## ScSbSeTe2, neutral antisite Se on the Sb sublattice (Se_Sb) in a sheet, simulation box of 35 atoms
PBEsol results
remark: doubtful
WF: 5.73 eV